Relaxed structures from a DFT study of Ru(chd)(CO)2 adsorbed on Al/Ru-terminated RuAl(110)

They can include metastable forms and reference structures, such as a clean host or a free molecule. Learned potentials proposed many of the starting structures, and made any amorphous part.

A slab (Al56C8H8O2Ru57), relaxed in rev-vdW-DF2 with the first 56 atoms held:
131
Lattice="14.6617 0 0 -4.8872 12.0953 0 0 0 25" pbc="T T F"
Al 3.665 0 6
Al 10.996 0 6
Ru 1.222 0.864 6
Ru 8.553 0.864 6
Al 6.109 1.728 6
Al 13.44 1.728 6
Ru 3.665 2.592 6
Ru 10.996 2.592 6
Al 1.222 3.456 6
Al 8.553 3.456 6
Ru -1.222 4.32 6
Ru 6.109 4.32 6
Al 3.665 5.184 6
Al 10.996 5.184 6
Ru 1.222 6.048 6
Ru 8.553 6.048 6
Al -1.222 6.912 6
Al 6.109 6.912 6
Ru 3.665 7.776 6
Ru 10.996 7.776 6
Al 1.222 8.639 6
Al 8.553 8.639 6
Ru -1.222 9.503 6
Ru 6.109 9.503 6
Al -3.665 10.367 6
Al 3.665 10.367 6
Ru 1.222 11.231 6
Ru 8.553 11.231 6
Al 0 0 8.116
Al 7.331 0 8.116
Ru 4.887 0.864 8.116
Ru 12.218 0.864 8.116
Al 2.444 1.728 8.116
Al 9.774 1.728 8.116
Ru 0 2.592 8.116
Ru 7.331 2.592 8.116
Al 4.887 3.456 8.116
Al 12.218 3.456 8.116
Ru 2.444 4.32 8.116
Ru 9.774 4.32 8.116
Al 0 5.184 8.116
Al 7.331 5.184 8.116
Ru -2.444 6.048 8.116
Ru 4.887 6.048 8.116
Al 2.444 6.912 8.116
Al 9.774 6.912 8.116
Ru 0 7.776 8.116
Ru 7.331 7.776 8.116
Al -2.444 8.639 8.116
Al 4.887 8.639 8.116
Ru 2.444 9.503 8.116
Ru 9.774 9.503 8.116
Al 0 10.367 8.116
Al 7.331 10.367 8.116
Ru -2.444 11.231 8.116
Ru 4.887 11.231 8.116
Al 10.995 -0.001 10.224
Ru 1.223 0.865 10.209
Ru 8.559 0.856 10.23
Al 6.109 1.725 10.199
Al 13.442 1.73 10.21
Ru 3.662 2.59 10.209
Ru 11 2.593 10.211
Al 1.22 3.457 10.206
Al 8.553 3.455 10.202
Ru -1.223 4.321 10.212
Ru 6.103 4.32 10.207
Al 3.659 5.182 10.211
Al 10.994 5.184 10.203
Ru 1.215 6.048 10.206
Ru 8.554 6.054 10.207
Al -1.225 6.912 10.211
Al 6.108 6.912 10.214
Ru 3.661 7.78 10.226
Ru 10.997 7.777 10.21
Al 1.222 8.641 10.226
Al 8.558 8.648 10.212
Ru -1.224 9.499 10.21
Ru 6.106 9.508 10.227
Al -3.664 10.37 10.207
Al 3.665 10.37 10.211
Ru 1.23 11.221 10.228
Ru 8.554 11.238 10.207
Al -1.219 12.089 10.201
Al 0.007 0.009 12.341
Al 7.31 0.025 12.332
Ru 4.869 0.874 12.294
Ru 12.24 0.878 12.294
Al 2.43 1.727 12.34
Al 9.764 1.734 12.338
Ru 0.004 2.603 12.304
Ru 7.314 2.601 12.292
Al 4.868 3.447 12.338
Al 12.22 3.453 12.348
Ru 2.427 4.319 12.303
Ru 9.785 4.314 12.297
Al -0.007 5.189 12.345
Al 7.357 5.166 12.317
Ru 4.914 6.008 12.306
Ru 12.209 6.035 12.302
Al 2.443 6.906 12.313
Al 9.79 6.917 12.338
Ru 7.362 7.745 12.306
Ru -0.021 7.76 12.296
Al -2.444 8.636 12.344
Al 4.916 8.598 12.316
Ru 9.786 9.518 12.305
Al -0.003 10.372 12.334
Al 7.34 10.371 12.314
Ru -2.437 11.231 12.3
Ru 2.425 9.521 12.467
Ru 4.879 11.255 12.469
H 5.183 6.222 14.424
H 7.075 7.567 14.423
C 2.073 9.398 14.396
C 5.096 11.559 14.395
Ru 4.211 9.593 14.507
O 10.36 0.163 15.276
O 1.281 9.258 15.268
C 5.252 6.808 15.386
H 3.059 7.087 15.402
C 6.5 7.696 15.385
H 6.959 9.858 15.401
C 3.998 7.626 15.566
C 6.141 9.148 15.566
H 5.31 6.03 16.17
H 7.217 7.385 16.168
C 3.968 8.709 16.491
C 5.128 9.534 16.49
H 3.075 8.975 17.057
H 5.17 10.465 17.056

A slab (Al56C8H8O2Ru57), relaxed in rev-vdW-DF2 with the first 56 atoms held:
131
Lattice="14.6617 0 0 -4.8872 12.0953 0 0 0 25" pbc="T T F"
Al 3.665 0 6
Al 10.996 0 6
Ru 1.222 0.864 6
Ru 8.553 0.864 6
Al 6.109 1.728 6
Al 13.44 1.728 6
Ru 3.665 2.592 6
Ru 10.996 2.592 6
Al 1.222 3.456 6
Al 8.553 3.456 6
Ru -1.222 4.32 6
Ru 6.109 4.32 6
Al 3.665 5.184 6
Al 10.996 5.184 6
Ru 1.222 6.048 6
Ru 8.553 6.048 6
Al -1.222 6.912 6
Al 6.109 6.912 6
Ru 3.665 7.776 6
Ru 10.996 7.776 6
Al 1.222 8.639 6
Al 8.553 8.639 6
Ru -1.222 9.503 6
Ru 6.109 9.503 6
Al -3.665 10.367 6
Al 3.665 10.367 6
Ru 1.222 11.231 6
Ru 8.553 11.231 6
Al 0 0 8.116
Al 7.331 0 8.116
Ru 4.887 0.864 8.116
Ru 12.218 0.864 8.116
Al 2.444 1.728 8.116
Al 9.774 1.728 8.116
Ru 0 2.592 8.116
Ru 7.331 2.592 8.116
Al 4.887 3.456 8.116
Al 12.218 3.456 8.116
Ru 2.444 4.32 8.116
Ru 9.774 4.32 8.116
Al 0 5.184 8.116
Al 7.331 5.184 8.116
Ru -2.444 6.048 8.116
Ru 4.887 6.048 8.116
Al 2.444 6.912 8.116
Al 9.774 6.912 8.116
Ru 0 7.776 8.116
Ru 7.331 7.776 8.116
Al -2.444 8.639 8.116
Al 4.887 8.639 8.116
Ru 2.444 9.503 8.116
Ru 9.774 9.503 8.116
Al 0 10.367 8.116
Al 7.331 10.367 8.116
Ru -2.444 11.231 8.116
Ru 4.887 11.231 8.116
Al 3.676 0.004 10.226
Al 11.012 0.007 10.2
Ru 1.224 0.857 10.21
Ru 8.559 0.863 10.229
Al 6.099 1.734 10.248
Al 13.437 1.725 10.213
Ru 3.662 2.581 10.211
Ru 10.993 2.593 10.216
Al 1.22 3.449 10.204
Al 8.557 3.463 10.205
Ru -1.22 4.32 10.207
Ru 6.116 4.32 10.21
Al 3.664 5.185 10.203
Al 10.997 5.184 10.211
Ru 1.214 6.045 10.212
Ru 8.556 6.054 10.21
Al -1.227 6.909 10.207
Al 6.109 6.912 10.201
Ru 3.653 7.777 10.215
Ru 10.996 7.778 10.207
Al 1.224 8.641 10.219
Al 8.552 8.642 10.204
Ru -1.227 9.501 10.214
Ru 6.112 9.511 10.21
Al -3.669 10.366 10.207
Al 3.668 10.356 10.243
Ru 1.213 11.222 10.199
Ru 8.558 11.229 10.211
Al 2.394 12.07 12.204
Al 0.003 0.002 12.34
Ru 12.227 0.841 12.314
Al 2.43 1.721 12.341
Ru -0.004 2.593 12.302
Al 4.859 3.501 12.29
Al 12.212 3.455 12.327
Ru 2.422 4.314 12.293
Ru 9.752 4.354 12.301
Al -0.013 5.181 12.341
Al 7.317 5.18 12.335
Ru -2.442 6.047 12.308
Ru 4.883 6.06 12.296
Al 2.433 6.894 12.347
Al 9.79 6.921 12.34
Ru -0.011 7.772 12.291
Ru 7.352 7.765 12.299
Al -2.45 8.637 12.338
Al 4.935 8.616 12.296
Ru 9.768 9.505 12.306
Al 0.012 10.371 12.33
Al 7.322 10.359 12.342
Ru -2.448 11.221 12.293
Ru 4.877 0.889 12.415
Al 9.825 1.773 12.365
Ru 7.284 2.595 12.406
Ru 2.473 9.474 12.396
Ru 4.877 11.205 12.404
C 6.642 1.43 13.938
C 3.537 10.978 13.906
Ru 8.552 0.858 14.313
O 5.562 1.295 14.54
O 3.029 9.982 14.472
H 9.879 3.551 14.913
H 11.843 2.027 15.151
C 9.773 2.565 15.385
H 6.557 11.9 15.667
C 11.043 1.939 15.906
C 8.521 2.278 15.983
H 7.709 3.007 16.005
C 9.394 0.042 16.227
C 10.842 0.466 16.309
H 4.315 11.08 16.421
C 8.325 0.944 16.48
H 11.379 2.534 16.778
H 7.369 0.632 16.902
H 11.195 0.299 17.343

A slab (Al56C8H8O2Ru57), relaxed in rev-vdW-DF2 with the first 56 atoms held:
131
Lattice="14.6617 0 0 -4.8872 12.0953 0 0 0 25" pbc="T T F"
Al 3.665 0 6
Al 10.996 0 6
Ru 1.222 0.864 6
Ru 8.553 0.864 6
Al 6.109 1.728 6
Al 13.44 1.728 6
Ru 3.665 2.592 6
Ru 10.996 2.592 6
Al 1.222 3.456 6
Al 8.553 3.456 6
Ru -1.222 4.32 6
Ru 6.109 4.32 6
Al 3.665 5.184 6
Al 10.996 5.184 6
Ru 1.222 6.048 6
Ru 8.553 6.048 6
Al -1.222 6.912 6
Al 6.109 6.912 6
Ru 3.665 7.776 6
Ru 10.996 7.776 6
Al 1.222 8.639 6
Al 8.553 8.639 6
Ru -1.222 9.503 6
Ru 6.109 9.503 6
Al -3.665 10.367 6
Al 3.665 10.367 6
Ru 1.222 11.231 6
Ru 8.553 11.231 6
Al 0 0 8.116
Al 7.331 0 8.116
Ru 4.887 0.864 8.116
Ru 12.218 0.864 8.116
Al 2.444 1.728 8.116
Al 9.774 1.728 8.116
Ru 0 2.592 8.116
Ru 7.331 2.592 8.116
Al 4.887 3.456 8.116
Al 12.218 3.456 8.116
Ru 2.444 4.32 8.116
Ru 9.774 4.32 8.116
Al 0 5.184 8.116
Al 7.331 5.184 8.116
Ru -2.444 6.048 8.116
Ru 4.887 6.048 8.116
Al 2.444 6.912 8.116
Al 9.774 6.912 8.116
Ru 0 7.776 8.116
Ru 7.331 7.776 8.116
Al -2.444 8.639 8.116
Al 4.887 8.639 8.116
Ru 2.444 9.503 8.116
Ru 9.774 9.503 8.116
Al 0 10.367 8.116
Al 7.331 10.367 8.116
Ru -2.444 11.231 8.116
Ru 4.887 11.231 8.116
Al 3.666 0.004 10.206
Al 11.003 0.007 10.225
Ru 1.226 0.872 10.208
Ru 8.549 0.859 10.214
Al 6.106 1.725 10.207
Al 13.444 1.718 10.248
Ru 3.67 2.593 10.21
Ru 10.987 2.585 10.199
Al 1.229 3.458 10.204
Al 8.558 3.456 10.219
Ru -1.222 4.328 10.229
Ru 6.11 4.314 10.209
Al 3.665 5.183 10.208
Al 10.986 5.19 10.243
Ru 1.22 6.045 10.216
Ru 8.55 6.036 10.211
Al -1.211 6.926 10.199
Al 6.109 6.908 10.204
Ru 3.667 7.776 10.207
Ru 11.002 7.776 10.212
Al 1.219 8.636 10.214
Al 8.548 8.64 10.201
Ru -1.221 9.511 10.211
Ru 6.1 9.504 10.212
Al -3.665 10.369 10.201
Al 3.659 10.362 10.208
Ru 1.221 11.232 10.208
Ru 8.54 11.233 10.215
Al 12.181 3.418 12.204
Ru 4.887 0.861 12.307
Al 2.443 1.71 12.335
Al 9.789 1.731 12.33
Ru 7.332 2.582 12.291
Al 4.902 3.454 12.339
Ru 2.471 4.287 12.299
Al 7.314 5.18 12.338
Ru 4.882 6.053 12.302
Al 2.436 6.907 12.325
Al 9.749 6.957 12.293
Ru -0.023 7.792 12.313
Ru 7.311 7.774 12.293
Al -2.457 8.631 12.343
Al 4.873 8.64 12.342
Ru 2.44 9.5 12.309
Ru 9.769 9.512 12.294
Al 0.012 10.368 12.342
Al 7.319 10.357 12.347
Ru -2.422 11.215 12.3
Ru 4.876 11.227 12.291
Al -4.842 12.069 12.291
Al 2.439 12.089 12.34
Ru 12.244 0.846 12.414
Ru -0.004 2.552 12.407
Ru 9.757 4.352 12.399
Al 0.057 5.218 12.367
Ru 12.184 6.046 12.403
C 13.342 2.329 13.937
C 11.529 4.855 13.908
Ru -1.229 4.32 14.314
O 12.853 1.355 14.535
O 10.418 4.714 14.472
H 1.748 4.755 14.88
H 0.885 7.088 15.124
C 0.781 4.952 15.362
H -1.338 7.386 15.699
C 0.577 6.352 15.889
H 0.584 2.849 15.972
C 0.135 3.844 15.964
C -1.724 5.354 16.242
C -0.879 6.602 16.322
H 11.873 5.491 16.45
C -1.188 4.059 16.479
H 1.265 6.496 16.744
H 12.892 3.24 16.903
H -0.91 6.978 17.362

A slab (Al56C8H8O2Ru57), relaxed in rev-vdW-DF2 with the first 56 atoms held:
131
Lattice="14.6617 0 0 -4.8872 12.0953 0 0 0 25" pbc="T T F"
Al 3.665 0 6
Al 10.996 0 6
Ru 1.222 0.864 6
Ru 8.553 0.864 6
Al 6.109 1.728 6
Al 13.44 1.728 6
Ru 3.665 2.592 6
Ru 10.996 2.592 6
Al 1.222 3.456 6
Al 8.553 3.456 6
Ru -1.222 4.32 6
Ru 6.109 4.32 6
Al 3.665 5.184 6
Al 10.996 5.184 6
Ru 1.222 6.048 6
Ru 8.553 6.048 6
Al -1.222 6.912 6
Al 6.109 6.912 6
Ru 3.665 7.776 6
Ru 10.996 7.776 6
Al 1.222 8.639 6
Al 8.553 8.639 6
Ru -1.222 9.503 6
Ru 6.109 9.503 6
Al -3.665 10.367 6
Al 3.665 10.367 6
Ru 1.222 11.231 6
Ru 8.553 11.231 6
Al 0 0 8.116
Al 7.331 0 8.116
Ru 4.887 0.864 8.116
Ru 12.218 0.864 8.116
Al 2.444 1.728 8.116
Al 9.774 1.728 8.116
Ru 0 2.592 8.116
Ru 7.331 2.592 8.116
Al 4.887 3.456 8.116
Al 12.218 3.456 8.116
Ru 2.444 4.32 8.116
Ru 9.774 4.32 8.116
Al 0 5.184 8.116
Al 7.331 5.184 8.116
Ru -2.444 6.048 8.116
Ru 4.887 6.048 8.116
Al 2.444 6.912 8.116
Al 9.774 6.912 8.116
Ru 0 7.776 8.116
Ru 7.331 7.776 8.116
Al -2.444 8.639 8.116
Al 4.887 8.639 8.116
Ru 2.444 9.503 8.116
Ru 9.774 9.503 8.116
Al 0 10.367 8.116
Al 7.331 10.367 8.116
Ru -2.444 11.231 8.116
Ru 4.887 11.231 8.116
Al 3.672 0.005 10.2
Ru 8.559 0.849 10.217
Ru 1.23 0.876 10.197
Al 6.115 1.718 10.199
Al 13.438 1.728 10.234
Ru 3.672 2.597 10.203
Ru 11.004 2.581 10.216
Al 1.219 3.45 10.228
Al 8.559 3.451 10.205
Ru -1.209 4.313 10.214
Ru 6.108 4.309 10.205
Al 3.668 5.183 10.21
Al 10.993 5.176 10.197
Ru 1.229 6.046 10.208
Ru 8.541 6.045 10.205
Al -1.214 6.91 10.198
Al 6.095 6.902 10.196
Ru 3.658 7.775 10.203
Ru 10.998 7.773 10.216
Al 1.22 8.636 10.214
Al 8.572 8.645 10.239
Ru -1.218 9.511 10.199
Ru 6.096 9.496 10.193
Al 3.676 10.372 10.234
Ru 1.225 11.225 10.204
Al 6.109 12.094 10.236
Al -3.677 10.351 10.255
Ru 8.552 11.234 10.257
Al 7.289 10.214 12.242
Al -4.732 12.09 12.249
Ru 4.895 0.864 12.299
Al 2.447 1.751 12.316
Al 9.75 1.799 12.304
Ru 7.311 2.575 12.292
Al 4.879 3.456 12.337
Al 12.162 3.493 12.299
Ru 2.452 4.336 12.297
Ru 9.749 4.375 12.303
Al 7.303 5.134 12.346
Al 0.005 5.186 12.343
Ru -2.437 6.051 12.282
Ru 4.877 6.05 12.307
Al 2.434 6.92 12.343
Al 9.776 6.944 12.302
Ru 7.303 7.682 12.28
Ru -0.014 7.766 12.303
Al 4.88 8.645 12.318
Al -2.439 8.65 12.292
Ru 2.449 9.494 12.302
Al 0.047 10.348 12.337
Ru -2.342 11.236 12.301
Al 2.443 12.084 12.342
Ru -0.044 2.59 12.397
Ru 4.912 11.27 12.412
Ru 12.177 0.921 12.518
Ru 9.768 9.541 12.516
C 13.738 1.232 13.877
C 6.48 11.644 13.927
Ru 8.468 11.335 14.236
H 10.191 8.78 14.292
O -0.5 2.18 14.565
O 5.456 11.514 14.61
C 9.889 9.725 14.864
H -2.77 10.53 14.947
H 7.968 8.725 15.394
C 8.622 9.586 15.547
C -3.616 10.348 15.634
H 1.275 0.433 15.798
C 8.223 10.704 16.334
C -4.054 11.66 16.312
C 9.104 11.818 16.33
H -3.264 9.618 16.387
H 13.618 0.663 16.742
H 7.223 10.754 16.768
H -3.679 11.702 17.352
